Crystal & Space group & System & Theory & Remark & Result \\
\hline
ordered Y₄Ge₂.₅Sn₀.₅ & I-4, No. 82 & - & vdW-DF-cx & - & average DOS within approximately ±0.4 eV of the Fermi level 0.451 states/eV per atom \\
hP12-WB₂ & P6₃/mmc, No. 194 & cobalt at the tungsten position, on 1 of 16 sublattice sites & HSE12s & - & average DOS within approximately ±0.4 eV of the Fermi level 0.221 states/eV per atom \\
Mo₂WHfSi₈ & Cmmm, No. 65 & - & r2SCAN & - & average DOS within approximately ±0.4 eV of the Fermi level 0.200 states/eV per atom \\
Ni₂CoW & I4/mmm, No. 139 & - & OFR2 & - & average DOS within approximately ±0.4 eV of the Fermi level 0.954 states/eV per atom \\
AlB2-type YB₂ & P6/mmm, No. 191 & rhenium at the yttrium position, on 1 of 18 sublattice sites & r2SCAN & - & average DOS within approximately ±0.4 eV of the Fermi level 0.263 states/eV per atom \\
Zr4NiSi4 & C2/m & - & LDA & doubtful: the average over energy may be far from the value at the Fermi level itself, and can even change the other way & average DOS within approximately ±0.4 eV of the Fermi level 0.478 states/eV per atom \\
TaZrHfSe₆ & P3m1, No. 156 & phosphorus at the selenium position (site 2 of 6), on 1 of 24 sublattice sites & rVV10 & - & average DOS within approximately ±0.4 eV of the Fermi level 0.334 states/eV per atom \\
Al₈Ga₃La₃ & Immm, No. 71 & germanium at the gallium position (12-fold site), on 1 of 9 sublattice sites & SG4 & - & average DOS within approximately ±0.4 eV of the Fermi level 0.388 states/eV per atom \\
BiCuYb & Cmc2₁, No. 36 & zinc at the copper position, on 1 of 8 sublattice sites & r2SCAN+SOC & doubtful & average DOS within approximately ±0.4 eV of the Fermi level 2.888 states/eV per atom \\
ordered Hf₀.₅Zr₁.₅TiNi & I4mm, No. 107 & - & PBEsol & - & average DOS within approximately ±0.4 eV of the Fermi level 1.055 states/eV per atom; energy relative to the composition-weighted average of Hf₂TiNi and Zr₂TiNi in their P4/mmm forms -0.237 meV/atom \\
NbZr₃N₄ & R-3m, No. 166 & molybdenum at the niobium position, on 1 of 4 sublattice sites & SG4 & - & average DOS within approximately ±0.4 eV of the Fermi level 0.350 states/eV per atom \\
ScPd5Te & P4/mmm & Br substituting for Te, 1 in 4 & HSEsol & - & average DOS within approximately ±0.4 eV of the Fermi level 0.278 states/eV per atom \\
La2PtPd5 & Pbam & neutral La vacancy, 32-atom cell & HSE06 & - & average DOS within approximately ±0.4 eV of the Fermi level 0.279 states/eV per atom \\
Ru₃P₂ & P-3m1, No. 164 & neutral missing phosphorus atom, simulation box of 30 atoms & PBEsol & - & average DOS within approximately ±0.4 eV of the Fermi level 0.651 states/eV per atom \\
Cr₃As & Pm-3n, No. 223 & neutral chromium-on-arsenic antisite, simulation box of 32 atoms & r2SCAN & - & average DOS within approximately ±0.4 eV of the Fermi level 0.846 states/eV per atom \\
AlGaNiRu & Pmmm, No. 47 & - & r2SCAN & - & average DOS within approximately ±0.4 eV of the Fermi level 0.301 states/eV per atom \\
RuMnScSi₂ & I-4m2, No. 119 & - & MS1 & - & average DOS within approximately ±0.4 eV of the Fermi level 0.349 states/eV per atom; spin polarization ratio near the Fermi energy 15.09 %; maximum local spin moment 2.882 μB \\
SnZrScC & P-6m2, No. 187 & neutral zirconium-on-scandium antisite, simulation box of 32 atoms & HSE06 & - & average DOS within approximately ±0.4 eV of the Fermi level 0.276 states/eV per atom \\
AlVTa & Imma, No. 74 & - & r2SCAN+SOC & - & average DOS within approximately ±0.4 eV of the Fermi level 0.758 states/eV per atom \\
WGe₂ & I4/mmm, No. 139 & zirconium at the tungsten position, on 1 of 9 sublattice sites & r2SCAN+rVV10 & - & average DOS within approximately ±0.4 eV of the Fermi level 0.263 states/eV per atom \\
L10 FeNi & P4/mmm, No. 123 & tin at the nickel position, 25% Sn-doped & LDA & doubtful: the run may have ended in a false, metastable or unconverged electronic or spin state & average DOS within approximately ±0.4 eV of the Fermi level 2.202 states/eV per atom; net spin magnetisation per cell 0.000 μB; maximum local spin moment 0.000 μB \\
Hf₃Si₂ & P4/mbm, No. 127 & niobium at the silicon position, on 1 of 12 sublattice sites & PBEsol & - & average DOS within approximately ±0.4 eV of the Fermi level 0.650 states/eV per atom \\
ordered Ba₀.₅Sr₀.₅Cd₂ & F-43m, No. 216 & - & PBEsol & - & average DOS within approximately ±0.4 eV of the Fermi level 0.671 states/eV per atom \\
Mn₃WTi₂ & P4/mmm, No. 123 & neutral missing manganese atom (8-fold site), simulation box of 24 atoms & r2SCAN & - & average DOS within approximately ±0.4 eV of the Fermi level 0.576 states/eV per atom; spin polarization ratio near the Fermi energy -31.04 %; net spin magnetisation per cell 1.634 μB; maximum local spin moment 2.612 μB \\
Zr₅HfN₃ & Cmmm, No. 65 & neutral missing hafnium atom, simulation box of 36 atoms & LDA & - & average DOS within approximately ±0.4 eV of the Fermi level 0.593 states/eV per atom \\
SnIn₃Cu₈ & P3m1, No. 156 & - & LDA & - & average DOS within approximately ±0.4 eV of the Fermi level 0.272 states/eV per atom \\
Zn₆Pd₃La₂ & P-62m, No. 189 & - & r2SCAN+SOC & - & average DOS within approximately ±0.4 eV of the Fermi level 0.477 states/eV per atom \\
Ni3Bi2Se2 & I213 & Te substituting for Se, 1 in 8 & OFR2 & - & average DOS within approximately ±0.4 eV of the Fermi level 0.369 states/eV per atom \\
FeCoAl & P3m1 & neutral Al-on-Co antisite (14-fold site), 36-atom cell & AM05 & - & average DOS within approximately ±0.4 eV of the Fermi level 0.754 states/eV per atom; spin polarization ratio near the Fermi energy -2.04 %; net spin magnetisation per cell 25.68 μB; maximum local spin moment 2.573 μB \\
1T-TiSe₂ & P-3m1, No. 164 & lutetium at the titanium position, 5.56% Lu-doped & HSE06+D3(BJ) & - & average DOS within approximately ±0.4 eV of the Fermi level 0.115 states/eV per atom \\
Zn₄Pt₄La₃ & C2/m, No. 12 & cadmium at the zinc position, on 1 of 12 sublattice sites & HSEsol & - & average DOS within approximately ±0.4 eV of the Fermi level 0.428 states/eV per atom \\
Al₂Cu₃Y & Cmcm, No. 63 & neutral aluminum-on-yttrium antisite, simulation box of 24 atoms & r2SCAN & - & average DOS within approximately ±0.4 eV of the Fermi level 0.402 states/eV per atom \\